Computed values

In the lab, NiSi (Pnma) at ambient pressure shows a band gap of 0 eV (metallic, no gap). Within DFT (PBEsol), B31 NiSi (pressurized to 8 GPa) is found to have a calculated bandgap of 0.00 eV. Within DFT (PBEsol), Al2PAs in R3m is found to have a static dielectric constant κ of 11.0. Within HSE06 hybrid DFT, a two-dimensional (2D) nanosheet of Sb₂S₃ (+1% in-plane biaxial strain) is found to have a calculated direct band gap of 2.082 eV. Within DFT (PBEsol), tetragonal TaNbO₅ in I4mm is found to have a volume per atom of 18.7 Å^3/atom.